r²SCAN+rVV10 gives C12H8N2NaO8P (P-1, No. 2) a shear modulus μ of 9.5 GPa, an E of 24.7 GPa, a Poisson's ratio of 0.30, a density of 1.86 g/cc, an inverse volume compressibility of 18.7 GPa and an elastic anisotropy (universal index) of 5.9. DFT-r2SCAN gives Nb6 Sn1 Te1 (Pm-3, No. 200) a shear modulus μ of 84.5 GPa, an E of 219 GPa, a Poisson's ratio of 0.29, a density of 9.05 g/cc, an inverse volume compressibility of 177 GPa and an elastic anisotropy (universal index) of 0.26. DFT-r2SCAN predicts that Hf1 Y1 Zn2 (P4/mmm, No. 123) has a shear modulus μ of 45.9 GPa, an E of 118 GPa, a Poisson's ratio of 0.28, a density of 8.31 g/cc, an inverse volume compressibility of 90.9 GPa and an elastic anisotropy (universal index) of 1.5. DFT-r2SCAN gives Al5 Nb2 Zr1 (I4/mmm, No. 139) a shear modulus μ of 75.8 GPa, an E of 190 GPa, a Poisson's ratio of 0.25, a density of 5.05 g/cc, an inverse volume compressibility of 129 GPa and an elastic anisotropy (universal index) of 1.4. DFT-r2SCAN predicts that β-Na2CuP2O7 has a shear modulus μ of 27.3 GPa, an E of 68.9 GPa, a Poisson's ratio of 0.26, a density of 3.09 g/cc, an inverse volume compressibility of 46.6 GPa and an elastic anisotropy (universal index) of 1.0. DFT-r2SCAN gives Co6 Fe5 Zn1 (Immm, No. 71) a shear modulus μ of 116 GPa, an E of 293 GPa, a Poisson's ratio of 0.26, a density of 8.49 g/cc, an inverse volume compressibility of 208 GPa and an elastic anisotropy (universal index) of 0.60. DFT-r2SCAN gives Sc2 Ti3 Zn2 (R3m, No. 160) a shear modulus μ of 43.5 GPa, an E of 112 GPa, a Poisson's ratio of 0.29, a density of 4.81 g/cc, an inverse volume compressibility of 90.4 GPa and an elastic anisotropy (universal index) of 1.5. r²SCAN+U predicts that F1 Na1 Ni1 O4 S1 (C2/c, No. 15) has a shear modulus μ of 35.4 GPa, an E of 91.9 GPa, a Poisson's ratio of 0.30, a density of 3.60 g/cc, an inverse volume compressibility of 73.1 GPa and an elastic anisotropy (universal index) of 0.96.